Computed values

Within GGA-PBEsol, a neutral vacant aluminum site (Va_Al) (site 4 of 5) in rhombohedral Al5PAs2Sb2 (R3m, No. 160) (70-atom supercell, referenced to the pure elements) (remark: doubtful) is found to have a formation enthalpy of 3.32 eV.
Neutral helium in an interstitial position (He_i) in triclinic Ag2AlAsS4 (P1, No. 1) (32-atom supercell, referenced to the pure elements) was studied in PBEsol+D3(BJ) (remark: doubtful: it includes the strain energy of another functional's geometry), where its formation enthalpy equals 0.31 eV.
A neutral C interstitial in Si5C3 (P3m1) (32-atom cell, Si-rich) was studied in LDA (remark: doubtful: it includes the strain energy of another functional's geometry), where its formation enthalpy equals 1.45 eV.
Within PET-OMAD-S (machine-learned potential), a neutral silicon antisite on the zinc site (Si_Zn) (4-fold site) in trigonal Ca2Zn6Si3 (P31m, No. 157) (33-atom supercell, referenced to the pure elements) is found to have a formation enthalpy of 0.33 eV.
Within WC, neutral lithium in an interstitial position (Li_i) in rhombohedral SrHfO3 (R-3, No. 148) (30-atom supercell, referenced to the pure elements) (remark: doubtful: it includes the strain energy of another functional's geometry) is found to have a formation enthalpy of 0.88 eV.
Within GGA-PBEsol, a neutral vacant nitrogen site (Va_N) in hexagonal ordered Sc1.5Al0.5N (P6_3/mmc, No. 194) (48-atom supercell, referenced to the pure elements) is found to have a formation enthalpy of 4.65 eV.
Within r2SCAN+D3(BJ)-ATM, neutral oxygen in an interstitial position (O_i) in trigonal Ti6In2N (P-3m1, No. 164) (27-atom supercell, referenced to the pure elements) is found to have a formation enthalpy of -3.73 eV.
A neutral vacant ruthenium site (Va_Ru) (4-fold site) in tetragonal V2Ru3 (I4/mmm, No. 139) (25-atom cell, V-rich growth conditions) was studied in optB88-vdW (remark: doubtful: it includes the strain energy of another functional's geometry), where its formation enthalpy equals 0.80 eV.
Within GGA-PBEsol, a neutral palladium antisite on the tin site (Pd_Sn) in tetragonal Pd2CuSn (P4/mmm, No. 123) (32-atom supercell, referenced to the pure elements) is found to have a formation enthalpy of 0.54 eV.
Within SevenNet-0 (machine-learned potential), a neutral Pd vacancy (site 3 of 4) in Pd13Tl9 (P-3m1) (44-atom cell, Tl-rich) is found to have a formation enthalpy of 0.28 eV.
A neutral Fe vacancy (13-fold site) in Fe6Al2B (P-62m) (27-atom cell, from the pure elements) was studied in GGA-PBEsol, where its formation enthalpy equals 1.42 eV.
A neutral copper self-interstitial (Cu_i) in tetragonal CaCu2Zn2 (I4/mmm, No. 139) (25-atom supercell, referenced to the pure elements) was studied in HSE (remark: doubtful: it includes the strain energy of another functional's geometry), where its formation enthalpy equals 1.23 eV.